Simulation summary

crystal & case & method & remark & ¹⁷O quadrupole coupling constant (C_Q) [MHz] \\
\hline
low-density a-InGaZnO4 (ρ = 5.24 g/cm³) & O atom (bonded to 1 In, 2 Ga and 1 Zn; 3.37 Å from the defect) at an O vacancy holding one H (charge +1; as H on metal; the missing O was bonded to 2 In and 2 Zn; nearest metals Zn at 1.7 Å, In at 2.3 Å, Zn at 2.4 Å, In at 2.8 Å and Zn at 4.3 Å) & LAK on r²SCAN geometries & such values missed their lab check; a learned potential made the glass; includes a lasting rearrangement of the glass & -0.78 \\